First-principles data

At the r²SCAN+rVV10 level, a-Zr0.5Ti0.42La0.08Ox (remark: a learned potential made the glass) shows a Cahill-Pohl lower limit to the thermal conductivity at 300 K of 1.1 W m-1 K-1, a Cahill minimum lattice thermal conductivity κ_min at high temperature of 1.3 W m-1 K-1, a longitudinal elastic wave speed of 5.98 km/s and a transverse sound speed cT of 3.08 km/s.
At the r²SCAN+rVV10 level, a-Ga-In-O (cation ratio Ga:In = 68:32) (remark: a learned potential made the glass; this method failed its lab check; its conductivities tend to be low) shows a vibrational thermal conductivity at 100 K in the Allen–Feldman model of 0.459 W m-1 K-1, a vibrational thermal conductivity at 150 K in the Allen–Feldman model of 0.604 W m-1 K-1, a vibrational thermal conductivity at 200 K in the Allen–Feldman model of 0.701 W m-1 K-1, a vibrational thermal conductivity at 250 K in the Allen–Feldman model of 0.769 W m-1 K-1, a vibrational thermal conductivity at 400 K in the Allen–Feldman model of 0.874 W m-1 K-1 and a vibrational thermal conductivity at 500 K in the Allen–Feldman model of 0.906 W m-1 K-1.
According to r²SCAN+rVV10, a-Ge–As–Se (13 at.% Ge, 47 at.% As and 40 at.% Se) (remark: a learned potential made the glass) has a constant-volume specific heat (harmonic approximation, 100 K) of 0.221 J/(g K), a constant-volume specific heat (harmonic approximation, 150 K) of 0.267 J/(g K), a constant-volume specific heat (harmonic approximation, 200 K) of 0.290 J/(g K), a constant-volume specific heat (harmonic approximation, 250 K) of 0.302 J/(g K), a constant-volume specific heat (harmonic approximation, 300 K) of 0.309 J/(g K) and a constant-volume specific heat (harmonic approximation, 400 K) of 0.317 J/(g K).
At the HSE level, Au at an interstitial site in amorphous silicon-oxygen (33.3 at.% Si and 66.7 at.% O) (arithmetic mean over sites) (remark: this method missed its lab check; a learned potential made the glass; HSE06 spreads holes too much in silica) shows an ε_vert(+2→+1) − E_VBM of 1.40 eV, a vertical transition level (+2 → +1), depth below the conduction band minimum of 6.09 eV, an ε_vert(+1→0) − E_VBM of 6.12 eV, a vertical transition level (+1 → 0), depth below the conduction band minimum of 1.37 eV, an ε_vert(0→+1) − E_VBM of 1.96 eV and a vertical transition level (0 → +1), depth below the conduction band minimum of 5.53 eV.
At the r²SCAN+rVV10 level, a-Hf-Zr-O-N (cation ratio Hf:Zr = 79:21, N/(N+O) = 0.07) (remark: a learned potential made the glass) shows a mass per unit volume of 8.70 g/cc.
According to r²SCAN+rVV10, a-Ge–Sb–Te–Se (42 at.% Ge, 7 at.% Sb, 30 at.% Te and 21 at.% Se) (remark: a learned potential made the glass) has a density (d) of 5.341 g/cc, an E-modulus of 28.609 GPa, an average number of nearest neighbors per atom of 2.923, an average bond length of 2.651 Å and a formation energy of -0.017 eV atom⁻¹.
At the r²SCAN+rVV10 level, a-SiNH (atomic ratio Si:N:H = 44:21:35, mass density 2.354 g cm⁻³) (remark: a learned potential made the glass) shows an E-modulus of 113.525 GPa, an average bond length of 1.965 Å, a formation energy of -0.286 eV atom⁻¹ and a P of 5.509 GPa.
According to HSE, amorphous Si78Sr22 oxide (remark: a learned potential made the glass) has a calculated energy gap including band tails of 5.457 eV.